- barium strontium cobalt oxide Ba2SrCo2O6 (R-3m): r2SCAN+U principal EFG component Vzz at the O site 2.06 ×10²¹ V/m², ηQ(O) 0.06, magnitude of CQ(O) 1.27 MHz, O NQR frequency ν_NQR (highest line) 0.382 MHz
- lanthanum palladium germanide La2Pd2Ge (Immm): DFT (r2SCAN) principal EFG component Vzz at the La site 7.01 ×10²¹ V/m², ηQ(La) 0.87, magnitude of CQ(La) 34.9 MHz, La NQR frequency ν_NQR (highest line) 6.87 MHz, principal EFG component Vzz at the Pd site 20.9 ×10²¹ V/m², ηQ(Pd) 0.06
- Rb3Hg2MnCl9 (P-3m1): r2SCAN+U+rVV10 principal EFG component Vzz at the Mn site 0.177 ×10²¹ V/m², ηQ(Mn) 0.14, magnitude of CQ(Mn) 1.41 MHz, Mn NQR frequency ν_NQR (highest line) 0.422 MHz
- calcium silver chloride CaAgCl4 (I41md): r2SCAN+rVV10 principal EFG component Vzz at the Ag site -6.55 ×10²¹ V/m², ηQ(Ag) 0.01, principal EFG component Vzz at the Ca site -1.50 ×10²¹ V/m², ηQ(Ca) 0.00, magnitude of CQ(Ca) 1.48 MHz, Ca NQR frequency ν_NQR (highest line) 0.317 MHz
- C9H13ClO4 (P21): r2SCAN+rVV10 principal EFG component Vzz at the Cl site 33.5 ×10²¹ V/m², ηQ(Cl) 0.04, magnitude of CQ(Cl) 66.2 MHz, Cl NQR frequency ν_NQR (highest line) 33.1 MHz
- ZrTiCo intermetallic (P4/nmm): DFT (r2SCAN) principal EFG component Vzz at the Zr site 4.33 ×10²¹ V/m², ηQ(Zr) 0.00, magnitude of CQ(Zr) 18.4 MHz, Zr NQR frequency ν_NQR (highest line) 5.53 MHz, principal EFG component Vzz at the Ti site 1.13 ×10²¹ V/m², ηQ(Ti) 0.00
- C12H15ClO3S (C2): r2SCAN+rVV10 principal EFG component Vzz at the S site -18.4 ×10²¹ V/m², ηQ(S) 0.21, magnitude of CQ(S) 30.8 MHz, S NQR frequency ν_NQR (highest line) 15.5 MHz, principal EFG component Vzz at the Cl site 34.9 ×10²¹ V/m², ηQ(Cl) 0.07
- scandium platinum aluminum silicide Sc2Pt4AlSi (Amm2): DFT (r2SCAN) principal EFG component Vzz at the Al site -1.45 ×10²¹ V/m², ηQ(Al) 0.38, magnitude of CQ(Al) 5.14 MHz, Al NQR frequency ν_NQR (highest line) 1.50 MHz, principal EFG component Vzz at the Si site 1.69 ×10²¹ V/m², ηQ(Si) 0.60
- Ti3NiZn2 intermetallic (P4/mmm): DFT (r2SCAN) principal EFG component Vzz at the Ni site 0.27 ×10²¹ V/m², ηQ(Ni) 0.00, magnitude of CQ(Ni) 1.05 MHz, Ni NQR frequency ν_NQR (highest line) 0.523 MHz, principal EFG component Vzz at the Zn site -0.59 ×10²¹ V/m², ηQ(Zn) 0.00
- La6Rh2PtN (R3): DFT (r2SCAN) principal EFG component Vzz at the N site -0.28 ×10²¹ V/m², ηQ(N) 0.00, magnitude of CQ(N) 0.140 MHz, N NQR frequency ν_NQR (highest line) 0.105 MHz
- tantalum phosphide Ta5P4 (I4/m): DFT (r2SCAN) principal EFG component Vzz at the P site 2.08 ×10²¹ V/m², ηQ(P) 0.99
- Zr3NiRh2Zn3 intermetallic (P-62m): DFT (r2SCAN) principal EFG component Vzz at the Zr site 3.00 ×10²¹ V/m², ηQ(Zr) 0.38, magnitude of CQ(Zr) 12.8 MHz, Zr NQR frequency ν_NQR (highest line) 3.73 MHz, principal EFG component Vzz at the Ni site 0.78 ×10²¹ V/m², ηQ(Ni) 0.00
- indium hafnium tantalum oxide InHfTaO6 (P-31c): DFT (r2SCAN) principal EFG component Vzz at the In site 1.44 ×10²¹ V/m², ηQ(In) 0.00, magnitude of CQ(In) 26.9 MHz, In NQR frequency ν_NQR (highest line) 4.48 MHz, principal EFG component Vzz at the Hf site 17.4 ×10²¹ V/m², ηQ(Hf) 0.00
- Mg4NiCu3 intermetallic (P4/mmm): DFT (r2SCAN) principal EFG component Vzz at the Mg site -0.19 ×10²¹ V/m², ηQ(Mg) 0.88, magnitude of CQ(Mg) 0.905 MHz, Mg NQR frequency ν_NQR (highest line) 0.244 MHz, principal EFG component Vzz at the Ni site -0.45 ×10²¹ V/m², ηQ(Ni) 0.00
- Sc4NiRh2Ag (R-3m): DFT (r2SCAN) principal EFG component Vzz at the Ag site -1.38 ×10²¹ V/m², ηQ(Ag) 0.00
- silver vanadium fluoride AgVF6 (R-3m): DFT (r2SCAN) principal EFG component Vzz at the Ag site 2.87 ×10²¹ V/m², ηQ(Ag) 0.00, principal EFG component Vzz at the V site -0.40 ×10²¹ V/m², ηQ(V) 0.00, magnitude of CQ(V) 0.504 MHz, V NQR frequency ν_NQR (highest line) 0.108 MHz